DD-r2SCANH gives Ti₃SnO₇ (P2₁/m) a theoretical widest gap near the Fermi level of 2.800 eV and a theoretical gap between filled and empty levels of 2.800 eV.
DFT-PBEsol gives GaIr₂Ti (I4/mmm) a volume of 14.1 Å³ per atom.
SOGGA predicts that Ga substituting for Sn in Au4In2SnSb (I4/mmm) (1 in 4) (remark: doubtful) has a density of states within about 0.4 eV of the Fermi level of 0.380 states/eV per atom.
r2SCAN+SOC gives Pd8Al7Ir (P1) (far pair) (remark: doubtful: the average over energy may be far from the value at the Fermi level itself, and can even change the other way) a density of states within about 0.4 eV of the Fermi level of 0.377 states/eV per atom.
MACE-MPA-0+D3(BJ) (machine-learned potential) gives ThLi₂Br₆ (P3̄1m) a volume of 29.2 Å³ per atom.
DFT-HSE06 predicts that the (112̄0) ZnSiO₃ ilmenite surface (4.8 Å thick film) has an ionization potential of 7.95 eV.
DFT-PBEsol predicts that Ru₂LaSiP (Fmm2) has a density of states within about 0.4 eV of the Fermi level of 0.429 states/eV per atom.
r2SCAN+D4+SOC predicts that the (100) In₃P₂As surface (Pmn2₁) (6.3 Å thick film) has an electron affinity of 4.46 eV.
DFT-HSE06 gives the (010) Ca₆S₅ surface (C2/m) (11.9 Å thick film) a mean distance to the nearest neighbour of 2.765 Å, a distance between the film's outermost nuclei of 10.01 Å and a shortest distance between two atoms of 2.740 Å.
r2SCAN+D3(BJ)-ATM predicts that a sheet of NbWSnS6 (Cm) (1 layer) has a theoretical band gap of 0.00 eV.
Experimentally, bulk CdCu2GeS4 (wurtz-stannite, Pmn21) has a band gap of 2.0 eV (300 K, average or recommended value). HSE12s gives the (100) CdCu₂GeS₄ surface (I4̄2m) (13.6 Å thick film) a theoretical band gap of 1.59 eV.
PBEsol+DMFT predicts that L21 AlFe₂Ti has a largest lasting moment of a d shell in the paramagnet of 0.423 μB, a largest instantaneous moment of a d shell of 1.720 μB and a mass enhancement of the quasiparticles of 1.509.